DFT results

We ran r2SCAN meta-GGA on Ni on Ti's site at the top of the slip by 1/3[-12-10] on (10-10) in hexagonal Ti (P6$_3$/mmc, hexagonal) (remark: this method probably overstates the magnetism) and found that its nearest-neighbour distance of Ni at the site closest to the fault plane is 2.417 angstrom and its distance between Ni and its closest neighboring atom, far from the fault is 2.766 angstrom. When interstitial Ni at the Ga core of the 90° Shockley partial in cubic GaAs (F-43m, cubic) (Burgers vector 1/6⟨112⟩, line along ⟨110⟩, glide plane (111), core structure: glide set, with the double-period reconstruction, one defect per 16.0 Å of line) is calculated with r2SCAN meta-GGA, the d$_{NN}$(Ni) at the dislocation core, q = +1 is 2.34 angstrom, the Löwdin atomic charge of Ni at the dislocation core (defect charge state +1) is 0.63 e, the Hirshfeld magnetic moment of Ni at the dislocation core in charge state +1 is 0.56 μ_B, the distance from the dislocation core center to the most stable site, q = +1 is 1.5 angstrom and the excess Voronoi cell volume in the defect-free core at its preferred segregation site (charge state +1) is -0.1 %.